crystal, system, functional, remark, result
clean Ru(0001) surface, "reaction [C2H5O]* + MoO2Cl2 → Cl* + [C2H5O]MoO2Cl at a full inhibitor layer of ethanol (bound by EtOH → C2H5O* + ½ H2; 5.7 per nm²), surface cell area 1.57 nm²", rev-vdW-DF2//r2SCAN+rVV10, not checked against measurements; a higher saddle may lie on the way; a lower path may exist; the top may be a constrained point on the way into the layer, transition-state energy (relative to the separated reactants) -0.02 eV
bare Mo(110), "reaction Mo(NMe2)4 → C8H23MoN4* + H* (by C-H scission; Mo(NMe2)4 = tetrakis(dimethylamido)molybdenum), 1.12 nm² cell", r2SCAN+rVV10, this method missed its lab check on barriers; other bonds change too, transition-state energy (relative to the separated reactants) -3.94 eV
amorphous SiO2 with 4.1 OH per nm², "reaction [C2F3O2]* + Hf(NMe2)4 → NMe2* + [C2F3O2]Hf(NMe2)3 (Hf(NMe2)4 = tetrakis(dimethylamido)hafnium) at a full inhibitor layer of CF3COOH (bound by CF3COOH + OH* → C2O2F3* + H2O; 3.4 per nm²), less one molecule per cell,, 1.45 nm² cell", HSE06-D3(BJ)//r2SCAN+rVV10, not checked against measurements; a higher saddle may lie on the way; an unconfirmed saddle; one patch of a glass that a learned potential made; the slab has a lower form, transition-state energy (relative to the separated reactants) -0.30 eV; activation barrier (from the adsorbed state) 0.38 eV
amorphous HfO2 with 6.7 OH per nm², "reaction Ru(tmm)(CO)3 → Ru(tmm)(CO)2* + CO (Ru(tmm)(CO)3 = tricarbonyl(trimethylenemethane)ruthenium) at a full inhibitor layer of (dimethylamino)trimethylsilane (bound by SiMe3(NMe2) + H* → SiC3H9* + C2H7N; 2.5 per nm²), 1.19 nm² cell", r2SCAN+rVV10, not checked against measurements; a higher saddle may lie on the way; an unconfirmed saddle; one patch of a glass that a learned potential made, "transition-state energy (relative to the separated reactants) 2.23 eV; activation barrier (from the adsorbed state) 2.95 eV; shift of the transition-state energy by the inhibitor (inhibited less uninhibited surface, each at its best site) 1.52 eV"
bare W(110), "reaction HfCp2Me2 → Hf(C5H5)2Me* + Me* (HfCp2Me2 = bis(cyclopentadienyl)dimethylhafnium) at a full inhibitor layer of butanal (bound by butanal → C4H7O* + ½ H2; 4.0 per nm²), less one molecule per cell,, 1.48 nm² cell", optB88-vdW//r2SCAN+rVV10, "not checked against measurements; a higher saddle may lie on the way; from a constrained structure, not a true saddle; other bonds change too; the inhibitors move aside, over an unknown barrier; the top may be a constrained point on the way into the layer", "transition-state energy (relative to the separated reactants) -0.53 eV; shift of the transition-state energy by the inhibitor (inhibited less uninhibited surface, each at its best site) 1.02 eV"
amorphous Si3N4 with surface densities of 4.3 NH2 and 4.3 NH per nm², "reaction [C4H7O2]* + Hf(NMe2)4 → NMe2* + [C4H7O2]Hf(NMe2)3 (Hf(NMe2)4 = tetrakis(dimethylamido)hafnium) at a full inhibitor layer of butanoic acid (bound by nPrCOOH + NH2* → C4H7O2* + NH3; 4.3 per nm²), less one molecule per cell,, surface cell area 1.16 nm²", HSE06-D3(BJ)//r2SCAN+rVV10, not checked against measurements; a higher saddle may lie on the way; its edge-sharing tetrahedra may be unusually reactive; one patch of a glass that a learned potential made; the slab has a lower form, transition-state energy (relative to the separated reactants) 2.37 eV; activation barrier (from the adsorbed state) 3.11 eV
bare TiN(100), "reaction MoOCl4 → MoOCl3* + Cl* at a full inhibitor layer of ethanol (bound by EtOH → C2H5O* + ½ H2; 6.7 per nm²), 1.78 nm² cell", r2SCAN+rVV10, not checked against measurements, "transition-state energy (relative to the separated reactants) -1.12 eV; shift of the transition-state energy by the inhibitor (inhibited less uninhibited surface, each at its best site) 4.34 eV"
a-Al2O3 (7.2 OH/nm²), "reaction MoCl5 → MoCl4* + Cl* at a full inhibitor layer of pyrrole (bound by pyrrole + OH* → C4H4N* + H2O; 2.7 per nm²), surface cell area 1.11 nm²", HSE06-D3(BJ)//r2SCAN+rVV10, not checked against measurements; its electronic state is in doubt; one patch of a glass that a learned potential made; the slab has a lower form, "transition-state energy (relative to the separated reactants) -0.44 eV; activation barrier (from the adsorbed state) 1.27 eV; shift of the transition-state energy by the inhibitor (inhibited less uninhibited surface, each at its best site) 1.52 eV"
bare Cu(111), "reaction HfCpCl3 → HfCl3* + C5H5* (HfCpCl3 = trichloro(cyclopentadienyl)hafnium) at a full inhibitor layer of butanethiol (bound by BuSH → C4H9S* + ½ H2; 6.1 per nm²), 1.48 nm² cell", r2SCAN+rVV10, "not checked against measurements; a surface atom is drawn up, over an unknown barrier; from a constrained structure, not a true saddle; its electronic state is in doubt", "transition-state energy (relative to the separated reactants) 4.37 eV; activation barrier (from the adsorbed state) 4.73 eV; shift of the transition-state energy by the inhibitor (inhibited less uninhibited surface, each at its best site) 4.51 eV"